Computed values

Task: estimate the HSE06 result for Cd2 Mg1 Te3 (space group Cmc21) (in the MgHg2Te3 lattice).
Answer: calculated minimum direct band gap 2.133 eV

Task: estimate the PBEsol+D3(BJ) result for Al3PAs2 (space group I-4m2) (at 1 GPa).
Answer: calculated minimum direct band gap 1.664 eV

Task: estimate the M06-2X result for h-ScN (space group P63/mmc).
Answer: calculated minimum direct band gap 5.147 eV
In the lab, ScN (rock-salt, Fm-3m) shows a smallest direct gap of 2.1 eV.

Q: What does LDA give for Ge1 Li1 N1 O1 (space group Pmmn)?
A: The calculated minimum direct band gap is 2.015 eV.